Compound, System, Functional, Remark, Thermodynamic transition level (+2/+1) with respect to the valence band maximum of orthorhombic HfO2 [eV]
an O vacancy near the interface of orthorhombic HfO2(100) on amorphous SiO2, "4.6 Å into the amorphous SiO2 from interface 2, at a site bonded to 2 Si", r2SCAN, one site in one model; a metastable level in HSE06; not converged with the cell's size; the same calculation in HSE06 missed its lab check, 2.71